Computed values

At the RPBE ΔSCF on r²SCAN+rVV10 geometries level, a surface Cu atom (bonded to 9 Cu, and to C and Co of the adsorbate; 0.1 Å above the adsorbate-free surface's top heavy atom; one of 5 alike) beside intact adsorbed dicobalt hexacarbonyl tert-butylacetylene on bare Cu(111) (coverage 0.67 per nm²) (remark: its lab check passed, but had no case like this; partly dissociated, with a bond stretched by over 18%) shows a binding energy of the Cu 2p3/2 photoemission line (zero at the Fermi level, calibrated using one measured line) of 932.94 eV and a Cu 2p3/2 chemical shift referenced to the substrate's own Cu 2p3/2 line of 0.13 eV.